DFT results

Within scalar-relativistic PBE0, an isolated pair of neutral Cu and Ge atoms (lowest electronic state found, relative to the separate atoms) (remark: not checked against measurements) is found to have an interaction energy (1.2 Å apart) of 35.23 eV, an interaction energy (1.3 Å apart) of 21.36 eV, an interaction energy (1.4 Å apart) of 12.76 eV, an interaction energy (1.5 Å apart) of 7.319 eV, an interaction energy (1.6 Å apart) of 3.672 eV and an interaction energy (1.8 Å apart) of -0.154 eV.